First-principles data

According to hybrid DFT (HSE06), Sr4AsPBr2 (P2/m, monoclinic) has a theoretical smallest direct band-gap energy Eg,dir of 2.08 eV and a theoretical electronic band gap Eg with SOC included of 2.04 eV. According to DFT (r2SCAN), YPtAl3 (I4mm, tetragonal) has a product of resistivity and electron mean free path along the least favourable axis of 13.4 ×10⁻¹⁶ Ω m². According to r²SCAN+U+rVV10, CdMnBr4 (R-3m, rhombohedral) has an E_f of -1.15 eV/atom. According to r²SCAN+U, Li2VO2F2 (Cm) has an effective hole mass parallel to b of 3.8 m₀, a hole effective mass at 2 degrees from the direction perpendicular to the bc plane of 13 m₀ and a mh* (2° from c) of 28 m₀. According to DFT (r2SCAN), Mg8IrPt2 (C2/m, monoclinic) has a stiffness matrix element C11 of 87.5 GPa, a stiffness matrix element C12 of 43.6 GPa, a stiffness matrix element C13 of 42.8 GPa, a stiffness matrix element C22 of 137 GPa, a stiffness matrix element C23 of 66.0 GPa and a stiffness matrix element C33 of 125 GPa. At the r²SCAN+rVV10 level, TlCdBr2F (P2_1/m, monoclinic) shows a mean Bader charge on thallium atoms of 0.80 e, a mean Bader charge on cadmium atoms of 1.15 e, a mean Bader charge on bromine atoms of -0.58 e and a mean Bader charge on fluorine atoms of -0.79 e. At the r²SCAN+rVV10 level, SrPdTe (P6_3/mmc, hexagonal) shows an effective mass of electrons of 0.06 m₀. At the DFT (r2SCAN) level, Rb2SrRu2O7 (I4/mmm, tetragonal) shows a me* in the ab plane of 0.17 m₀. At the DFT (r2SCAN) level, HfZr5 (P6/mmm, hexagonal) (remark: metallic, and in good metals electrons carry most of the heat) shows an electronic thermal conductivity from the Wiedemann–Franz law at 300 K of 19 W/m-K, a ratio of bulk to shear moduli (K/G) of 1.82, a vl of 4.76 km/s, a S-wave velocity VS of 2.68 km/s, an average elastic wave velocity vm of 2.98 km/s, a Debye temperature TD of 313 K and an amorphous limit of the lattice thermal conductivity of 0.70 W/m-K. At the r²SCAN+rVV10 level, SrPdBr4 (I-4m2, tetragonal) shows a strontium electric field gradient (Vzz) of -1.17 ×10²¹ V/m², a Sr-site field-gradient asymmetry parameter of 0.00, a magnitude of the Sr quadrupole coupling constant of 8.59 MHz, a highest Sr NQR frequency of 1.43 MHz, a bromine electric field gradient (Vzz) of 36.1 ×10²¹ V/m² and a Br-site field-gradient asymmetry parameter of 0.64. According to DFT (r2SCAN), ScCo4Al (F-43m, cubic) has an ε″ (interband, 0.5 eV) of 127, an ε″ (interband, 0.75 eV) of 76, an ε″ (interband, 1 eV) of 36, an ε″ (interband, 1.25 eV) of 33, an ε″ (interband, 1.5 eV) of 25 and an ε″ (interband, 2 eV) of 22. According to DFT (r2SCAN), NbIrGe (Pnma) has a DOS at the Fermi level (SOC included) of 0.21 per eV per atom. According to DFT (r2SCAN), Y2RuPt3Ga4 (P-4m2, tetragonal) has a product of resistivity and electron mean free path along the least favourable axis of 27.1 ×10⁻¹⁶ Ω m². At the r²SCAN+rVV10 level, RaAsF (Cmcm, orthorhombic) shows an ωp of 3.22 eV, an rms Fermi velocity ⟨v_F²⟩^(1/2) of 7.40 ×10⁵ m/s, an interconnect figure of merit ρλ of 37.9 ×10⁻¹⁶ Ω m², a smallest principal plasma frequency of 0.22 eV, a largest principal plasma frequency of 5.15 eV and a resistivity scaling figure of merit ρλ for the best axis of 16.7 ×10⁻¹⁶ Ω m². According to r²SCAN+rVV10, C2H4N8O2Rb2 (P2_1/c, monoclinic) has a stiffness matrix element C44 of 7.5 GPa, a stiffness matrix element C55 of 7.1 GPa, a stiffness matrix element C66 of 21.1 GPa, a stiffness matrix element C15 of 2.5 GPa, a stiffness matrix element C25 of 4.7 GPa and a stiffness matrix element C35 of 6.9 GPa. According to DFT (r2SCAN), W3Mo13 (Amm2) has a theoretical VBM–CBM gap of 0.00 eV. According to DFT (r2SCAN), Y2ScAlO6 (P21/c) has a shear modulus μ of 105 GPa, a Young's modulus (Y) of 267 GPa, a Poisson coefficient of 0.27, a calculated density of 5.12 g/cm3, a bulk modulus (K) of 196 GPa and an elastic anisotropy (universal index) of 0.17. According to DFT (r2SCAN), Sr6Zn5In (Cmmm, orthorhombic) has a nearest-neighbour bond length d(Sr–Zn) of 3.34 Å and a nearest-neighbour bond length d(Sr–In) of 3.43 Å. At the DFT (r2SCAN) level, SrAu4Sn12 (Im-3, cubic) shows an ε″ (interband, 3 eV) of 15 and an ε″ (interband, 5 eV) of 4.5. According to r²SCAN shifted to the HSE06 gap, Na2CdTiO4 (I-4) has an E_onset (direct absorption, α = 1/μm) of 4.95 eV, a theoretical onset energy in excess of the band gap Eg of 0.60 eV, an E_onset (direct absorption, α = 10/μm) of 5.59 eV, a linear absorption coefficient (direct transitions, 589 nm) of 0.00 per μm and a limiting efficiency of a 0.5-micrometre-thick solar cell based on the direct absorption spectrum of 0.0 %. At the r²SCAN+rVV10 shifted to the HSE06 gap level, C15H18N2O4S (P-1, triclinic) shows an E_onset (direct absorption, α = 1/μm) of 3.83 eV, a theoretical onset energy in excess of the band gap Eg of 0.04 eV, an E_onset (direct absorption, α = 10/μm) of 3.83 eV, a linear absorption coefficient (direct transitions, 589 nm) of 0.00 per μm and a limiting efficiency of a 0.5-micrometre-thick solar cell based on the direct absorption spectrum of 0.2 %. According to r²SCAN+rVV10, VS4Br (C2/c, monoclinic) has an atomic volume of 22.4 A^3/atom. At the r²SCAN+rVV10 level, Ca8Bi5Te (I-4) shows a bulk modulus B0 of 39 GPa. At the DFT (r2SCAN) level, Sr4In5Ge2 (P2/m, monoclinic) shows a Ge 4p orbital occupancy per atom of 3.3 and an EF-referenced center of mass of the occupied Ge 4p partial DOS of -2.58 eV.